| formula | symmetry | system | theory | remark | result |
|---|---|---|---|---|---|
| initially bare Ru(0001), after adsorbing 11.9 S per nm² | - | reaction S(g) → S(surface), 0.76 nm² cell | rev-vdW-DF2//r2SCAN+rVV10 | r2SCAN+rVV10 missed its lab check; a rebuilt layer, which a real surface needn't reach | mean ΔE$_{rxn}$ from zero up to this coverage -4.78 eV |
| one Cl2 molecule on free-standing monolayer h-BN with a ten-atom hole (two fused rings) whose 8 rim atoms each carry one H | - | the relaxed defect's two sides differ, and one is called the upper | transition-state theory on r2SCAN+rVV10 | not checked against measurements; the molecule can also react with the sheet; rough, by a factor of ten or more; no tunnelling | log10 of the number of permeation-barrier crossings per pore per second from feed gas at 1 bar and 25 °C 2.0; log10(A/s⁻¹) for barrier crossing through the sheet, per pore, from the gas at 1 bar and 25 °C 4.5; log10 of the number of permeation-barrier crossings per pore per second from feed gas at 1 bar and 400 °C 3.9; log10(A/s⁻¹) for barrier crossing through the sheet, per pore, from the gas at 1 bar and 400 °C 5.0 |
| subsurface interstitial H under the Al/Ni-terminated NiAl(110) surface | - | 1.4 H atoms/nm², most stable site 2.15 to 4.3 Å deep | rev-vdW-DF2 | this method missed its lab check on pure metals | E$_{abs}$(H) vs. ½ H$_2$(g) (exothermic if < 0) 0.77 eV; relative energy (on-surface hydrogen taken as zero) 1.11 eV |
| decomposition of adsorbed CCCC to adsorbed CCC and adsorbed atomic carbon on Si-terminated TaSi$_2$(10$\bar{1}$2) | - | - | RPBE//rev-vdW-DF2 | not checked against measurements; the surface itself rearranges | reaction energy relative to isolated adsorbed species, without coadsorbate interactions 0.60 eV |
| MoSi2 | I4/mmm | C11b structure, in tension along [001], other stresses relaxed | DFT (r2SCAN) | not checked against measurements; approximate; only a few wavevectors were tested | critical true stress σ$_c$ (phonon instability occurs first) 31.8 GPa; tensile engineering strain at first instability 9.9 % |
| rhombohedral YOF | R$\bar{3}$m | Zr$_{\mathrm{Y}}$ defect | DFT (r2SCAN) | may be far off, from a poor partition | Bader charge on Zr for defect charge state q = +1 2.69 e; Bader charge on Zr for defect charge state q = 0 2.29 e; Bader charge on Zr for defect charge state q = -2 1.61 e |
| baddeleyite-type HfO$_2$ | - | B$_{\mathrm{i}}$ defect | r2SCAN with HSE06 band edges | a lower state may be missing; a further charge may be stable | most positive stable charge state 3 e; minimum stable charge q$_{min}$ -1 e |
| the gas-phase dissociation MoCp2(OH) → MoCp2 + OH | - | - | r2SCAN-D4//ωB97X-D3(BJ) | not checked against measurements | bond dissociation energy at 0 K 3.18 eV |
| dissociation of adsorbed SiF$_3$CH$_3$ into adsorbed CH$_3$ and SiF$_3$ on Si-terminated C49 TiSi$_2$(021) (lattice parameters a < c < b) | - | - | rev-vdW-DF2 | this method missed its lab check | activation energy (E$_a$) relative to the adsorbed reactant state 1.83 eV; apparent activation energy relative to the gas-phase reactant 1.55 eV |
| ZnO | - | Ag$_{\mathrm{Zn}}$–V$_{\mathrm{O}}$, charge -1, atom: O with 3 Zn at 1.93 to 1.94 Å and 1 Ag at 2.36 Å, 2.4 Å from the defect | PBEsol ΔSCF on r2SCAN geometries | such values missed their lab check | O 1s binding energy shift with respect to the pristine bulk -1.00 eV |
| sodium–palladium neutral-atom pair in isolation | - | lowest-energy electronic solution found, vs. two non-interacting atoms | scalar-relativistic MP2 | not checked against measurements | pair potential V(r) at r = 0.2 Å 9335.8 eV; pair potential V(r) at r = 0.25 Å 5733.5 eV; pair potential V(r) at r = 0.3 Å 3747.5 eV; pair potential V(r) at r = 0.35 Å 2591.4 eV; pair potential V(r) at r = 0.4 Å 1865.6 eV; pair potential V(r) at r = 0.45 Å 1354.8 eV |
| Ge-doped polar orthorhombic ZrO$_2$ (Pca2₁) with Ge on 6.25% of cation sites | - | (001) epitaxial film, biaxial strain of -1%, alloy modelled by one Zr$_{30}$Ge$_2$O$_{64}$ SQS, spatially uniform switching via a tetragonal structure | r2SCAN+rVV10 | - | mean anion travel with respect to the cation sublattice 0.501 angstrom; Z* of an anion averaged over its travel -1.98 e |